1. GaN(10-10) slab whose top Ga atoms each carry one OH and whose top N atoms each carry one H, recoil ejection of OH from the surface, OH with 1 O-Ga bond to the surface given 5.243 eV of translational energy straight out along the normal, its O starting 0.48 Å under the highest atom, single run in a 0.99 nm² cell at 0 K: r²SCAN molecular dynamics greatest force pulling the OH back 3.26 eV/Å, rise of the OH at the greatest force 0.53 Å, angle of its flight from the normal (as the OH comes clear) 23 degrees, kinetic energy of its lateral motion (as the OH comes clear) 0.07 eV, kinetic energy of its rotation and vibration (as the OH comes clear) 0.01 eV, kinetic energy of the slab (as the OH comes clear) 0.07 eV